First-principles data

When a Ge dangling bond (backed by two Si and one Ge) with B in place of the Ge near the interface of SiO2 on relaxed Si0.5Ge0.5(001) (0.9 Å into the Si0.5Ge0.5 from interface 1) is calculated with DFT-r2SCAN (remark: one site in one model; shallow levels aren't counted), the equilibrium trap charge state with the Fermi level at E_v of Si0.5Ge0.5 is 0.00 e and the stable charge state for the Fermi level at the Si0.5Ge0.5 conduction band minimum is -1 e.